Simulation summary

trigonal PtCuAl3 (P3m1, no. 156) | PET-OMat-S (machine-learned potential) | Hill-averaged shear modulus G_H: 63.89 GPa | Young's modulus (Voigt–Reuss–Hill average): 163.2 GPa | elastic constant C11: 201.6 GPa | elastic constant C12: 84.64 GPa | elastic constant C13: 65.25 GPa | elastic constant C33: 269.4 GPa
monoclinic Y2Sc2AlInSb6 (P2/m, no. 10) | MACE-MPA-0 (machine-learned potential) | Hill-averaged shear modulus G_H: 26.86 GPa | Young's modulus (Voigt–Reuss–Hill average): 69.28 GPa | ν_VRH: 0.290 | longitudinal wave velocity of the polycrystalline aggregate: 3.978 km/s | shear sound speed (polycrystalline): 2.165 km/s | Debye temperature from elastic constants: 238.1 K
tetragonal YGaN2 (P4/mmm, no. 123) | DFT-PBE | Hill-averaged shear modulus G_H: 99.04 GPa | Young's modulus (Voigt–Reuss–Hill average): 244.3 GPa | elastic constant C11: 303.7 GPa | elastic constant C12: 55.60 GPa | elastic constant C13: 96.80 GPa | elastic constant C33: 269.7 GPa
A15 Mo3Ge (Pm-3n, no. 223) | PET-OMat-S (machine-learned potential) | Hill-averaged shear modulus G_H: 112.7 GPa | Young's modulus (Voigt–Reuss–Hill average): 290.1 GPa | elastic constant C11: 385.9 GPa | elastic constant C12: 147.4 GPa | elastic constant C44: 108.5 GPa | ν_VRH: 0.287
tetragonal Ni2NF (P-4m2, no. 115) | PET-MAD-S 1.6 (machine-learned potential) | Hill-averaged shear modulus G_H: 46.73 GPa | Young's modulus (Voigt–Reuss–Hill average): 127.2 GPa | elastic constant C11: 225.4 GPa | elastic constant C12: 61.34 GPa | elastic constant C13: 130.2 GPa | elastic constant C33: 369.7 GPa
rhombohedral MgZnO2 (R-3m, no. 166) | rigid-ion Morse (force field) | Hill-averaged shear modulus G_H: 106.8 GPa | Young's modulus (Voigt–Reuss–Hill average): 267.1 GPa | energy relative to the Pmn21 phase: -116.7 meV atom⁻¹
AgCu (P4/mmm) | EAM (force field) | Hill-averaged shear modulus G_H: 46.14 GPa | Young's modulus (Voigt–Reuss–Hill average): 124.5 GPa | elastic constant C11: 272.9 GPa | elastic constant C12: 71.16 GPa | elastic constant C13: 109.8 GPa | elastic constant C33: 149.1 GPa
orthorhombic Ba3ZrSn2O9 (Cmmm, no. 65) | rigid-ion Morse (force field) | Hill-averaged shear modulus G_H: 95.99 GPa | Young's modulus (Voigt–Reuss–Hill average): 240.5 GPa | ν_VRH: 0.253 | longitudinal wave velocity of the polycrystalline aggregate: 6.505 km/s | shear sound speed (polycrystalline): 3.743 km/s | Debye temperature from elastic constants: 509.9 K
rock salt ZnO | PET-MAD-S 1.6 (machine-learned potential) | Hill-averaged shear modulus G_H: 75.55 GPa | Young's modulus (Voigt–Reuss–Hill average): 198.6 GPa | elastic constant C11: 248.9 GPa | elastic constant C12: 142.6 GPa | elastic constant C44: 95.59 GPa | ν_VRH: 0.314; vs experiment: ZnO (hexagonal, P63mc): Young's modulus = 122 GPa (293 K, polycrystal average from single-crystal data); ZnO (wurtzite, P63mc): Poisson's ratio = 0.357 (single crystal, 293 K, Hill average from single-crystal constants, ultrasonic pulse); ZnO (zincite, P63mc): shear modulus = 44.2 GPa (polycrystal, 298 K, 99% dense, ultrasonic interferometry)
BC8 Si | DFT-PBE | Hill-averaged shear modulus G_H: 60.32 GPa | Young's modulus (Voigt–Reuss–Hill average): 145.4 GPa | energy relative to the C2/m phase: 89.23 meV atom⁻¹ | empirical Vickers hardness estimate: 9.108 GPa | longitudinal wave velocity of the polycrystalline aggregate: 8.033 km/s | shear sound speed (polycrystalline): 4.893 km/s; vs experiment: Si (Fd-3m): shear modulus = 66.6 GPa (isotropic aggregate from single-crystal data), longitudinal speed of sound = 9.1 km/s, transverse speed of sound = 5420 m/s (average value); Si (diamond cubic, Fd-3m): Young's modulus = 179 GPa (298 K); Si (diamond, Fd-3m): Knoop hardness = 1150 kgf/mm² (300 K)
Ge3SSe2 (P-3m1) | DFT (LDA) | Hill-averaged shear modulus G_H: 54.67 GPa | Young's modulus (Voigt–Reuss–Hill average): 130.7 GPa | elastic constant C11: 140.1 GPa | elastic constant C12: 28.19 GPa | elastic constant C13: 46.73 GPa | elastic constant C33: 119.9 GPa
rhombohedral Sc2GaAlO6 (R3, no. 146) | SevenNet-0+D3(BJ) (machine-learned potential) | Hill-averaged shear modulus G_H: 89.60 GPa | Young's modulus (Voigt–Reuss–Hill average): 234.2 GPa | elastic constant C11: 347.7 GPa | elastic constant C12: 163.3 GPa | elastic constant C13: 132.0 GPa | elastic constant C33: 287.9 GPa
cubic Ti3InN4 (Pm-3m, no. 221) | PBE+rVV10L (remark: doubtful) | Hill-averaged shear modulus G_H: 133.5 GPa
orthorhombic HfNb3CN3 (Amm2, no. 38) | PET-OMat-S (machine-learned potential) | Hill-averaged shear modulus G_H: 130.3 GPa | Young's modulus (Voigt–Reuss–Hill average): 334.9 GPa
TaNb2P3 (P-3m1) | PET-OMAD-S (machine-learned potential) | Hill-averaged shear modulus G_H: 50.37 GPa | Young's modulus (Voigt–Reuss–Hill average): 138.3 GPa | elastic constant C11: 240.7 GPa | elastic constant C12: 133.2 GPa | elastic constant C13: 167.2 GPa | elastic constant C33: 219.1 GPa
trigonal B3NP2 (P3m1, no. 156) | PET-MAD-S 1.6 (machine-learned potential) | Hill-averaged shear modulus G_H: 146.6 GPa | Young's modulus (Voigt–Reuss–Hill average): 354.6 GPa | elastic constant C11: 359.2 GPa | elastic constant C12: 145.5 GPa | elastic constant C13: 67.51 GPa | elastic constant C33: 559.0 GPa